- CuPd7P2 (100) (I4/mmm), thickness t = 7.8 Å: HSE06 hybrid DFT (remark: doubtful: it includes the strain energy of another functional's geometry) surface energy per unit area 1.17 J m-2
- Ag3Pt (11-20) (R-3m), thickness t = 4.2 Å: WC (remark: doubtful: it includes the strain energy of another functional's geometry) surface energy per unit area 1.71 J m-2
- ZnCd3S3Te (11-20) (R3m), thickness t = 12.4 Å: DFT (PBEsol) surface energy per unit area 0.62 J m-2
- Sn7Y3 (100) (Cmmm), thickness t = 8.7 Å: DFT-LDA (remark: doubtful: it includes the strain energy of another functional's geometry) surface energy per unit area 0.99 J m-2